Calculated properties

r²SCAN predicts that spinel CdSc2Se4(311) surface has a surface energy of 0.61 J/m2. r²SCAN gives CrCo4(231) surface [#87] a work function of 4.31 eV. r²SCAN predicts that SrNi4As2 [#136] has a bulk modulus of 128 GPa. r²SCAN predicts that TiNbAs [#62] has a volume of 16.2 Å³/atom. r2SCAN+U gives CaMo2O4(211) surface [#227] (remark: may be polar) a surface energy of 1.62 J/m2. r2SCAN+rVV10 predicts that Sc3AsS2 [#71] has a bulk modulus of 103 GPa. r²SCAN predicts that B33 HfPt [Cmcm] has a bulk modulus of 190 GPa. r²SCAN predicts that ZnGaAlO4(001) surface [#74] has a surface energy of 1.54 J/m2. r2SCAN+rVV10 predicts that LaAgOSe [P4/nmm] has a density of 7.20 g/cm³, an energy above competing phases of -47 meV/atom and a cohesive energy of 5.48 eV/atom. r2SCAN+rVV10 predicts that CaCl2-type CaBr2 has a density of 3.45 g/cm³, an energy above competing phases of 6 meV/atom and a cohesive energy of 4.02 eV/atom. As measured, it has a density of 3.35 g/cm³ (298 K) and a cohesive energy of 259.9 kcal/mol. r2SCAN+U gives Fe7Si4O16 [#14] a density of 4.25 g/cm³ and an energy above competing phases of 19 meV/atom. derived from a search for surface states (r2SCAN) predicts that CdAl4As4S [#160] has a share of the crystal's semilocal gap that the face keeps of 76 %.